First-principles data

Task: estimate the HSE06 result for vacant O site near the boundary between non-crystalline HfO2 and non-crystalline SiO2 (at a depth of 1.2 Å in amorphous HfO2 from interface 1) (remark: one site in one model; a nearby site is lower; a lower state of another sort isn't counted; a lower structure may be missing; this method missed its lab check).
Answer: transition level above valence band of amorphous HfO2 (+2/0) 3.84 eV

Q: What does r²SCAN give for vacant O site near the boundary between non-crystalline HfO2 and non-crystalline Al2O3 (site in the amorphous HfO2 film, 0.5 Å off interface 2, bonds to 1 aluminum and 3 hafnium) (remark: one site in one model; not converged with the cell's size; the same calculation in HSE06 missed its lab check)?
A: The transition level above valence band of amorphous HfO2 (0/-2) is 3.53 eV.

Q: What does HSE06 give for near-interfacial H_i defect in an a-HfO2/a-In2O3 stack (z = 5.4 Å into a-HfO2 (z = 0 at interface 2), nearest bonded atoms 1 O at q = +1 and 2 Hf at q = -1) (remark: one site in one model; one charge is only metastable; this method missed its lab check)?
A: The transition level above valence band of amorphous HfO2 (+1/-1) is 3.48 eV and the transition level below conduction band of amorphous HfO2 (+1/-1) is 2.07 eV.

Task: estimate the HSE06 result for interstitial O near the interface of amorphous HfO2 on amorphous In3GaZn2O8 (0.9 Å into the amorphous HfO2 from interface 1, bonded to 2 Hf + 1 O at charge +1, bonded to 1 Hf + 1 In + 1 Zn at charge -2) (remark: one site in one model; this method missed its lab check).
Answer: transition level above valence band of amorphous HfO2 (0/-2) 2.02 eV and transition level below conduction band of amorphous HfO2 (0/-2) 3.53 eV

Task: estimate the HSE06 result for vacant O site near the junction of HfO2 with the (001) surface of Si (d = 3.8 Å into a-HfO2 from interface #1, Si(001) (upper face)/HfO2, site CN = 4 (to Hf)) (remark: one site in one model; one charge is only metastable; not converged with the cell's size; a lower structure may be missing; this method missed its lab check).
Answer: transition level above valence band of amorphous HfO2 (+2/0) 4.22 eV and transition level below conduction band of amorphous HfO2 (+2/0) 1.34 eV